First-principles data

Compound; Space group; Case; Method; Remark; Calculated band gap [eV]; observed
Cd3 Zn8; C2/m, #12; in the unit cell of Au3Zn8; HISS; -; 0.00; -
C6H4F4Br2P2; P-1; at 1.5 GPa; rVV10; -; 2.34; -
TaNbN2; Imm2; -1% biaxial strain in the (001) plane; vdW-DF2; -; 0.37; -
TiMo2Se6; P3m1; -; LDA; -; 0.00; -
Ir1 O2; Pa-3, #205; at 5 gigapascals; optB86b-vdW; -; 0.00; Ir1 O2 (rutile, P42/mnm) at ambient pressure: band gap = 0 eV (metallic, no gap)
WC-type NbN; -; [1-100], [0001] shear strain component = +0.75%; HSE12; -; 0.00; unstrained NbN (δ, cubic, Fm-3m): band gap = 0 eV (a metal, no gap)
C4H11NO2Se; Pmn21, #31; -; evGW@r²SCAN; -; 8.08; -
C10H10Br4; P21/c, #14; at 2 gigapascals; HSE06+D3(BJ); -; 3.68; -
F6 Mo1 Ra1; R-3m, #166; biaxial ε∥ = -1%, (11-20) plane; HSE06; -; 2.30; -
TeI4; I41/amd; -2.4% biaxial strain in the (001) plane; HSEsol; doubtful: the step to a band edge, which was taken from another method's bands, may not hold here; 2.32; -
Ag1 Au1 Cl4; C2/m, #12; -; evGW0@r²SCAN; -; 3.12; -
GeSc2S2Te2; Pmm2; at 0.5 GPa; HSE06; doubtful; 0.73; -
Ta2ZrS2Se4; P3m1; -; HSE06+D3(BJ); -; 0.00; -
Ni2 W1; C2/m, #12; -; vdW-DF-C09; -; 0.00; -
Pt2 S3 Te1; P-1, #2; -; WC; -; 0.00; -
C10H22Cl4Se2Sn; C2/c, #15; -; r²SCANh; -; 3.98; -